{"formula": "Ba1 Ca1 O2", "sg": "No. 166", "xc": "the Bethe-Salpeter equation (on r2SCAN's bands)", "binding energy of the lowest singlet exciton by the Bethe-Salpeter equation [eV]": 0.449, "height of the first bright exciton above the lowest singlet [meV]": 0.000, "total oscillator strength of the first bright exciton [per nm³]": 0.35, "height of the lowest singlet exciton above the lowest triplet [meV]": 52.9}
{"formula": "B1 K3 P2", "sg": "No. 71", "xc": "the Bethe-Salpeter equation (on r2SCAN's bands)", "binding energy of the lowest singlet exciton by the Bethe-Salpeter equation [eV]": 0.933, "height of the first bright exciton above the lowest singlet [meV]": 620, "separation of the lowest singlet from the first that isn't dark [meV]": 620, "height of the lowest singlet exciton above the lowest triplet [meV]": 275.6}
{"formula": "Br3 Li6 N1", "sg": "No. 148", "xc": "the Bethe-Salpeter equation (on r2SCAN's bands)", "binding energy of the lowest singlet exciton by the Bethe-Salpeter equation [eV]": 0.467, "height of the first bright exciton above the lowest singlet [meV]": 0.000, "total oscillator strength of the first bright exciton [per nm³]": 0.45, "best-polarised oscillator strength of the first bright exciton [per nm³]": 1.4}
{"formula": "B2 H8 Mg1", "sg": "No. 119", "case": "gap: G0W0", "xc": "the Bethe-Salpeter equation (on r2SCAN's bands)", "binding energy of the lowest singlet exciton by the Bethe-Salpeter equation [eV]": 2.210, "height of the first bright exciton above the lowest singlet [meV]": 124, "separation of the lowest singlet from the first that isn't dark [meV]": 124, "total oscillator strength of the first bright exciton [per nm³]": 9.10, "best-polarised oscillator strength of the first bright exciton [per nm³]": 13.7}
{"formula": "Al1 F7 Hg3 O1", "sg": "No. 156", "xc": "the Bethe-Salpeter equation (on r2SCAN's bands)", "binding energy of the lowest singlet exciton by the Bethe-Salpeter equation [eV]": 1.092, "height of the first bright exciton above the lowest singlet [meV]": 0.000, "total oscillator strength of the first bright exciton [per nm³]": 0.48, "best-polarised oscillator strength of the first bright exciton [per nm³]": 0.7, "height of the lowest singlet exciton above the lowest triplet [meV]": 402.2}
{"formula": "(SCl2)(Br2)", "sg": "Pmmn", "xc": "the Bethe-Salpeter equation (on r2SCAN's bands)", "binding energy of the lowest singlet exciton by the Bethe-Salpeter equation [eV]": 0.520, "height of the first bright exciton above the lowest singlet [meV]": 6, "total oscillator strength of the first bright exciton [per nm³]": 8.34, "best-polarised oscillator strength of the first bright exciton [per nm³]": 25.0}
{"formula": "H1 Li1 S1", "sg": "No. 40", "xc": "the Bethe-Salpeter equation (on r2SCAN's bands)", "binding energy of the lowest singlet exciton by the Bethe-Salpeter equation [eV]": 0.808, "height of the first bright exciton above the lowest singlet [meV]": 0.000, "total oscillator strength of the first bright exciton [per nm³]": 0.37, "height of the lowest singlet exciton above the lowest triplet [meV]": 487.5}
{"formula": "Al1 F1 Li2 O2", "sg": "No. 164", "case": "gap: G0W0", "xc": "the Bethe-Salpeter equation (on r2SCAN's bands)", "binding energy of the lowest singlet exciton by the Bethe-Salpeter equation [eV]": 1.037, "height of the first bright exciton above the lowest singlet [meV]": 0.000, "separation of the lowest singlet from the first that isn't dark [meV]": 0.000, "total oscillator strength of the first bright exciton [per nm³]": 9.87, "best-polarised oscillator strength of the first bright exciton [per nm³]": 14.8, "height of the lowest singlet exciton above the lowest triplet [meV]": 208.6}
{"formula": "delafossite AgScO2", "sg": "R-3m", "xc": "the Bethe-Salpeter equation (on r2SCAN's bands)", "binding energy of the lowest singlet exciton by the Bethe-Salpeter equation [eV]": 0.360, "height of the first bright exciton above the lowest singlet [meV]": 0.000, "separation of the lowest singlet from the first that isn't dark [meV]": 0.000, "total oscillator strength of the first bright exciton [per nm³]": 10.21, "best-polarised oscillator strength of the first bright exciton [per nm³]": 15.3}
{"formula": "Be2 H8 Na2 Sr1", "sg": "No. 166", "xc": "the Bethe-Salpeter equation (on r2SCAN's bands)", "binding energy of the lowest singlet exciton by the Bethe-Salpeter equation [eV]": 0.964, "height of the first bright exciton above the lowest singlet [meV]": 0.000, "total oscillator strength of the first bright exciton [per nm³]": 4.96, "best-polarised oscillator strength of the first bright exciton [per nm³]": 7.4, "height of the lowest singlet exciton above the lowest triplet [meV]": 225.0}
{"formula": "CdBr2", "sg": "P-3m1", "xc": "the Bethe-Salpeter equation (on r2SCAN's bands)", "binding energy of the lowest singlet exciton by the Bethe-Salpeter equation [eV]": 0.383, "height of the first bright exciton above the lowest singlet [meV]": 88, "total oscillator strength of the first bright exciton [per nm³]": 0.45, "height of the lowest singlet exciton above the lowest triplet [meV]": 126.2}
{"formula": "C4H5O2N3", "sg": "P1", "xc": "the Bethe-Salpeter equation (on r2SCAN's bands)", "binding energy of the lowest singlet exciton by the Bethe-Salpeter equation [eV]": 1.578, "height of the first bright exciton above the lowest singlet [meV]": 0.000, "total oscillator strength of the first bright exciton [per nm³]": 1.67, "best-polarised oscillator strength of the first bright exciton [per nm³]": 5.0, "splitting between the lowest singlet and triplet excitons [meV]": 1343.7}